Computed values

We ran PBEsol on CoBe12 (I4/mmm) (r2SCAN lattice parameters and atomic positions) and found that its product ρλ of resistivity and mean free path (constant mean free path, along a) is 20.4 ×10⁻¹⁶ Ω m², its product ρλ of resistivity and mean free path (constant mean free path, along c) is 18.2 ×10⁻¹⁶ Ω m² and its product ρλ of resistivity and mean free path (constant mean free path, from the conductivity's mean over directions) is 19.6 ×10⁻¹⁶ Ω m². We ran r²SCAN on MgZn2-type KNa2 (r2SCAN lattice parameters and atomic positions) (remark: a lower, magnetic state may exist) and found that its product ρλ of resistivity and mean free path (constant mean free path, along a) is 23.3 ×10⁻¹⁶ Ω m², its product ρλ of resistivity and mean free path (constant mean free path, along c) is 22.5 ×10⁻¹⁶ Ω m² and its product ρλ of resistivity and mean free path (constant mean free path, from the conductivity's mean over directions) is 23.0 ×10⁻¹⁶ Ω m². We ran RPBE on Au2TiAl (Fm-3m) (remark: not checked against measurements; the lattice has imaginary phonons at 295 K in one or more functionals) and found that its product ρλ of resistivity and mean free path (constant mean free path) is 13.2 ×10⁻¹⁶ Ω m². We ran r2SCAN with spin–orbit coupling on V2Al5Ge5 (Cmcm) (r2SCAN-relaxed structure, a < c < b) and found that its product ρλ of resistivity and mean free path (constant mean free path, along a) is 41.2 ×10⁻¹⁶ Ω m², its product ρλ of resistivity and mean free path (constant mean free path, along b) is 28.5 ×10⁻¹⁶ Ω m², its product ρλ of resistivity and mean free path (constant mean free path, along c) is 24.1 ×10⁻¹⁶ Ω m² and its product ρλ of resistivity and mean free path (constant mean free path, from the conductivity's mean over directions) is 29.7 ×10⁻¹⁶ Ω m².